DFT results

With DFT (r2SCAN), we obtain for HfZrTi2O8 [P422] (remark: doubtful: the cell and its end members may not have kept one structure) an energy of mixing from HfTiO4 and ZrTiO4 in the P4/nbm structure of 0.441 meV/atom.